Crystal & Case & Method & Remark & net Ru deposition per ALD cycle at 200 °C [atoms/nm²] & net Ru deposition per ALD cycle at 300 °C [atoms/nm²] & net Ru deposition per ALD cycle at 400 °C [atoms/nm²] \\
\hline
thermal ALD of Ru on Ru(0001) from Ru(cymene)(chd), then chd & doses: 10 Pa for 2 s then 100 Pa for 10 s, with 5 s purges, chd: 1,3-cyclohexadiene, cymene: p-cymene & a mean-field microkinetic model on RPBE//rev-vdW-DF2 (worse than guessing on published processes) & this model missed its lab check; the model has no sink for the precursor's carbon, so any that stays limits growth; no growth of Ru, with solid C favoured; that may be false, as this functional puts deposition too far uphill & 0.00 & 0.00 & 0.00 \\